[RPBE] Nb₅CrGa₂ [P4̄m2] (remark: doubtful: it includes the strain energy of another functional's geometry): energy of mixing ΔE_mix (reference states: Cr₃Ga and Nb₃Ga, both in space group Pm3̄n) = 29.41 meV per atom